Calculated properties

Task: estimate the MACE-MPA-0 (machine-learned potential) result for NiRuF6 (P312) (-1% uniaxial strain along [1-100]).
Answer: energy relative to the unstrained structure 0.316 meV atom⁻¹ and uniaxial stress σ (positive in tension) -0.849 GPa

Task: estimate the SCAN0 result for RbFeSe2 (C2/c).
Answer: calculated bandgap 3.03 eV

Q: What does r²SCAN give for MnRh2S4 (Fd-3m)?
A: The calculated minimum direct energy gap is 0.945 eV.

Q: What does OFR2 give for GeTiO3 (P4mm) (at 4 GPa)?
A: The calculated bandgap is 1.61 eV.

Q: What does SG4 give for Pt2TaS3Se3 (Cm) (+3.6% biaxial strain in the (100) plane)?
A: The DOS within ~0.2 eV of E_F is 0.517 states/eV per atom.

Task: estimate the r²SCAN result for Ti3Co2PdSi3 (Cm).
Answer: D_calc 5.680 g/cm³, mean NN distance 2.372 Å, lattice constant a 13.03 Å, cell parameter along the b axis 3.855 Å, cell length c 5.353 Å and conventional unit cell angle β 100.5 degrees

Task: estimate the PBEsol result for Au2Ag3 (R-3m).
Answer: DOS within ~0.2 eV of E_F 0.270 states/eV per atom

Task: estimate the HSE06 result for Cs2GeClBr3 (Immm).
Answer: calculated minimum direct energy gap 1.889 eV and median ħω of optical transitions 6.431 eV

Task: estimate the PBEsol result for Bi4Cu2Ag (R-3m) (at 3 GPa).
Answer: DOS within ~0.2 eV of E_F 0.418 states/eV per atom

Task: estimate the PBEsol+SOC result for stannite HgCu2GeS4 (+2% uniaxial strain along [100], other dimensions held).
Answer: energy relative to the unstrained structure 2.498 meV atom⁻¹ and uniaxial stress σ (positive in tension) 2.043 GPa

Task: estimate the PBEsol result for HgNi2AgSc4 (R-3m).
Answer: lowest zone-center optical phonon frequency (negative if imaginary) 45.23 1/cm

Task: estimate the revTPSS result for In3CoAu3Pd2 (P-62m) (at 5 GPa).
Answer: DOS within ~0.2 eV of E_F 0.357 states/eV per atom, spin polarisation near the Fermi level -11.35 % and largest local magnetic moment (spin contribution) 1.662 μB